Relaxed structures from a DFT study of the aqueous cleavage of the Ga-N bond of GaCl2(H2O)-NHGa(OH)2(H2O) (a cluster model of GaN) by acid hydrolysis with H3O⁺; 3 further explicit waters, hydrolysis

They can include metastable forms and fragments. Learned potentials proposed many of the starting structures.

The reactants' complex (2 Cl, 2 Ga, 16 H, 1 N and 8 O atoms, charge +1, singlet), relaxed in B3LYP-D4 in a continuum of water:
29
pbc="F F F"
O 0.151 2.722 -0.584
Ga 0.055 0.971 -0.026
O 2.049 0.944 0.58
O 0.477 -0.433 -1.296
N -0.435 0.371 1.782
Ga 0.253 -1.353 2.432
O -1.886 -1.484 -2.015
Cl -0.858 -2.972 1.416
Cl 0.038 -1.489 4.629
O -1.911 0.873 -0.627
O 2.043 -1.329 1.908
O 2.335 -2.108 -0.648
O -2.11 3.196 -1.943
H 1.005 3.138 -0.402
H 2.698 0.998 -0.14
H -0.306 -0.938 -1.639
H 1.21 -1.104 -1.061
H -0.115 1.089 2.443
H -2.179 -2.308 -1.594
H -2.146 -1.557 -2.948
H -2.136 0.066 -1.147
H -1.227 3.291 -1.505
H -1.458 0.37 1.852
H 2.674 -1.588 2.597
H -2.172 1.668 -1.171
H 2.309 -1.984 0.336
H 2.062 -3.026 -0.803
H 2.257 0.114 1.103
H -2.679 3.861 -1.527

The products' complex (2 Cl, 2 Ga, 16 H, 1 N and 8 O atoms, charge +1, singlet), relaxed in B3LYP-D4 in a continuum of water:
29
pbc="F F F"
O -1.815 -0.819 3.016
Ga -0.968 -0.279 1.486
O -0.999 -1.385 -0.119
O -2.75 0.483 0.804
N -0.067 1.474 1.245
Ga 2.661 -1.287 -1.235
O 0.89 -1.028 -1.775
Cl 4.049 -0.368 -2.698
Cl 3.091 -3.453 -1.01
O 0.821 -1.12 1.953
O 2.702 -0.407 0.396
O -2.475 1.829 -1.405
O 0.216 1.595 -1.633
H -1.193 -1.223 3.639
H -1.825 -1.335 -0.63
H -3.234 1.019 1.453
H -2.699 1.019 -0.055
H -0.658 2.244 1.573
H 0.682 -1.456 -2.621
H 0.822 1.531 1.752
H 1.612 -0.871 1.343
H 0.8 -2.089 2.007
H -0.218 -1.271 -0.79
H 3.573 -0.437 0.819
H 0.131 1.64 0.24
H -2.921 1.417 -2.161
H -1.505 1.761 -1.598
H 0.507 0.662 -1.794
H 0.766 2.155 -2.2

The products' complex (2 Cl, 2 Ga, 16 H, 1 N and 8 O atoms, charge +1, singlet), relaxed in B3LYP-D4 in a continuum of water:
29
pbc="F F F"
O -1.026 -0.955 2.866
Ga -0.907 -0.152 1.18
O -0.95 0.649 -0.676
O -0.692 -1.981 0.22
N -1.131 1.743 1.933
Ga 1.92 -1.085 -2.353
O 0.073 -1.258 -2.181
Cl 2.475 -0.378 -4.379
Cl 2.907 -3.021 -1.901
O 1.126 0.069 1.229
O 2.361 0.183 -1.061
O -2.971 -0.382 0.83
O 0.898 2.48 -1.153
H -1.103 -1.918 2.812
H -0.332 1.43 -0.8
H -0.047 -2.555 0.665
H -0.378 -1.883 -0.728
H -2.101 2.068 1.895
H -0.367 -1.65 -2.951
H -0.843 1.772 2.916
H 3.319 0.274 -0.941
H 1.555 -0.592 1.795
H -0.658 -0.004 -1.374
H 1.623 0.069 0.346
H -0.562 2.432 1.432
H -3.502 -0.453 1.641
H -3.387 0.312 0.291
H 1.132 3.038 -0.396
H 1.568 1.751 -1.157
